DFT results

molysite (FeCl3) was studied in DFT-LDA (remark: not the ground state; doubtful: the smearing may have much effect on the result), where its magnetic moment equals 1.2 μB per atom.

tetragonal rutile VO2 (+−+− spin arrangement) was studied in MS-PBEl, where its magnetic moment equals 0.0 μB per atom.

Within r2SCAN+rVV10, MnP2Se2 (P-3m1) (remark: doubtful: it relaxed to a cell whose proportions differ from the given one's by over 8%) is found to have a magnetic moment of 0.6 μB per atom.

Within vdW-DF-C09, monoclinic NiMn2Fe3 (C2/m) (at 9 GPa) is found to have a magnetic moment of 0.1 μB per atom.